crystal	symmetry	method	film k at 365 nm	film refractive index at 365 nm
BaMg5Ga3	Cmcm	r2SCAN, with independent particles	3.19	1.51
C14 Laves phase TiCr₂	-	r2SCAN, with independent particles	3.55	3.23
LiBaGe₂	Pnma, #62	r2SCAN, with independent particles	2.12	2.71
4H-NbSe2	P-6m2	r2SCAN+rVV10, with independent particles	1.08	3.29